Calculated properties

Compound; Space group; Functional; Result
TiPtAuAg; I-4m2; SG4; "ρλ figure of merit for basal-plane transport 21.18 10⁻¹⁶ Ω m²; ρ × λ parallel to the c axis 32.97 10⁻¹⁶ Ω m²"
MoSiB4; P6/mmm; PBEsol; "ρλ figure of merit for basal-plane transport 6.043 10⁻¹⁶ Ω m²; ρ × λ parallel to the c axis 9.678 10⁻¹⁶ Ω m²; polycrystalline Poisson's ratio ν (Hill average) 0.277; longitudinal wave speed cL in a polycrystal 8.037 km s⁻¹; polycrystalline shear wave velocity 4.462 km s⁻¹; Debye temperature ΘD from the average sound velocity 717.0 K"